Calculated properties

interstitial O near the interface of HfO2 on Si(001), 0.9 Å into the amorphous HfO2 from interface 2, the lower (001) face of Si against HfO2, bonded to 1 Hf + 1 Si at charge 0, bonded to 1 Hf + 1 Si at charge -2 | TASK (remark: one site in one model; one charge is only metastable; its rebonding leaves an atom further out short of a bond; the defect moves or rebonds away from this site; the same calculation in HSE06 missed its lab check) | ε(0/-1) − E_VBM, Si: 3.19 eV
monoclinic hafnium oxide in P2₁/c, vacancy–vacancy complex (v_O–v_Hf), oxygen site having 3 hafnium neighbours, mean distance 2.08 Å, excess of spin-up over spin-down worth 2 μB at charge +2 and 1 μB at charge +1 | HSE06 (remark: the host also self-traps holes; from an extrapolated curve; such barriers missed their lab check, and real ones can be far lower) | classical barrier for hole capture at charge state +1 (configuration-coordinate diagram): 0.07 eV | non-radiative hole-capture barrier by Marcus theory, starting from charge state +1: 0.09 eV
the (100) surface of rutile (P42/mnm) GeO2, with water at a chemical potential of -1.0 eV from a free molecule's energy at 0 K, lowest termination found | r²SCAN+rVV10 (remark: this method missed its lab check) | E_surf: 1.17 J/m2
perovskite BaZrO3 with 1 Zn for Zr and 2 Nb for Zr in 8 formula units, lowest arrangement found, stress-free, space group P4/m, pseudocubic axes a ≤ b ≤ c, single domain at 0 K and fixed strain | LDA (remark: not checked against measurements) | dielectric constant along c between fields of ±1 MV/cm: 63.3 | electric-field-induced polarisation in the c direction at 1 MV/cm: 5.52 μC cm⁻² | stored energy density at 1 MV/cm along the c axis: 2.69 J/cm³